First-principles data

Ru substituting for Ni at the Σ5 (310)[001] symmetric tilt grain boundary in NiAl with the CsCl structure, one solute atom per 0.78 nm²; DFT-r2SCAN (remark: not checked against measurements); energy of the solute at its most stable segregation site minus that on a substitutional site in bulk NiAl -0.40 eV